NaEuIrH6 (space group F-43m) by r²SCAN → absolute difference between majority- and minority-spin VBM energies 3.53 eV, E_CBM(opposite spin) − E_CBM 0.12 eV
monoclinic Pa₂IBr₈ (space group C2/m, monoclinic) by r2SCAN+rVV10 → absolute difference between majority- and minority-spin VBM energies 1.80 eV, E_CBM(opposite spin) − E_CBM 0.49 eV
β-K2SO4-type Rb₂CoCl₄ by r2SCAN+U+rVV10 → absolute difference between majority- and minority-spin VBM energies 0.07 eV, E_CBM(opposite spin) − E_CBM 0.07 eV
triclinic Fe₁₉Si₁₂O₄₈ (space group P-1, triclinic) by r2SCAN+U → absolute difference between majority- and minority-spin VBM energies 0.26 eV, E_CBM(opposite spin) − E_CBM 0.01 eV
tetragonal Na₂SrUF₈ (space group I-4m2, tetragonal) by r2SCAN+U → absolute difference between majority- and minority-spin VBM energies 3.20 eV, E_CBM(opposite spin) − E_CBM 1.06 eV
trigonal K₃Mg₂VF₉ (space group P-3m1, trigonal) by r2SCAN+U → absolute difference between majority- and minority-spin VBM energies 4.88 eV, E_CBM(opposite spin) − E_CBM 0.18 eV
Ce2SF4 (space group R-3m) by r2SCAN+U → absolute difference between majority- and minority-spin VBM energies 1.23 eV, E_CBM(opposite spin) − E_CBM 0.73 eV
monoclinic Cs₂Ca₂NpO₆ (space group C2/m, monoclinic) by r2SCAN+U → absolute difference between majority- and minority-spin VBM energies 0.12 eV, E_CBM(opposite spin) − E_CBM 0.16 eV